Computed values

| crystal | system | theory | remark | energy of the highest point on the proposed path relative to the gas-phase reactant [eV] |
|---|---|---|---|---|
| reaction SiH3N(CH3)2* → N(CH3)2* + SiH3* on Si-terminated C54-TiSi2(111) precovered with 3.7 N(CH3)2 per nm² | in-plane cell area 1.36 nm² | r2SCAN+rVV10//rev-vdW-DF2 | the same calculation in rev-vdW-DF2 missed its lab check on clean surfaces' barriers; the layer rearranges into a higher form than its reference, and a lower one may exist; the barrier may be far too high, as the top wasn't joined to the reactant; no saddle, as the path falls straight to the products | 0.73 |
| the reaction Mo(CH2CHCH2)Cp(CO)2* → Mo(cyclo[CCHCHCHCH])(CH2CHCH2)(CO)2* + H* on Mo(321) precovered with 10.8 NH per nm² | 1.67 nm² cell | rev-vdW-DF2 | this method missed its lab check on clean surfaces' barriers; the barrier may be far too high, as the top wasn't joined to the reactant; any barrier to entering the layer is left out; no saddle, as the path falls straight to the products | 0.01 |
| the reaction Zn(C2H5)Cl* → Zn(C2H5)* + Cl* on Co(0001) | - | RPBE//rev-vdW-DF2 | no saddle, as the path falls straight to the products; a reactant or product has no intact minimum | 0.25 |
| the reaction Si3H8* → SiH3SiH2SiH2* + H* on Si-terminated TaSi2(10-12) precovered with 6.5 I per nm² | 1.53 nm² cell | optB88-vdW//rev-vdW-DF2 | the same calculation in rev-vdW-DF2 missed its lab check on clean surfaces' barriers; the surface itself rearranges; the search may have missed a lower arrangement of the layer; the barrier may be far too high, as the top wasn't joined to the reactant; no saddle, as the path falls straight to the products; further bonds break past the saddle | 1.63 |
| elementary step BH2OC(CH3)(CHC(CH3)(O))* → BHOC(CH3)(CHC(CH3)(O))* + H* over the Ir(211) slab | - | rev-vdW-DF2 | this method missed its lab check; the path may not begin at the reactant's pose; no saddle, as the path falls straight to the products | -2.57 |
| the reaction AlH2(Cp)* → AlH2* + (Cp)* on Al-terminated NiAl(100) | - | rev-vdW-DF2 | this method missed its lab check; the barrier may be far too high, as the top wasn't joined to the reactant; no saddle, as the path falls straight to the products | -2.97 |
| reaction Al(C2H5)3* → Al(C2H5)2* + C2H5* on Al-terminated RuAl(100) precovered with 2.5 (EtCp) per nm² | in-plane cell area 1.61 nm² | optB88-vdW//rev-vdW-DF2 | the same calculation in rev-vdW-DF2 missed its lab check on clean surfaces' barriers; the barrier may be far too high, as the path may not begin at the reactant's lowest pose; the layer rearranges into a higher form than its reference, and a lower one may exist; the search may have missed a lower arrangement of the layer; any barrier to entering the layer is left out; no saddle, and the path may rise further | -0.06 |
| the reaction O3* → O2* + O* on Ru(0001) precovered with 2.9 PF3 per nm² | 1.02 nm² cell | RPBE//rev-vdW-DF2 | no saddle was found on the path | 0.02 |